rhombohedral Sc<sub>2</sub>Zn<sub>15</sub>Al<sub>2</sub> (R-3m); r²SCAN; volume: 15 Å³/atom
tetragonal TaNi<sub>4</sub>Zn<sub>5</sub> (P4/mmm); r²SCAN; volume: 12 Å³/atom
Sr6RhRu2O12 (C2/m); r²SCAN; volume: 14 Å³/atom
CsCuPS4 (I4/mcm); r2SCAN+rVV10; volume: 31 Å³/atom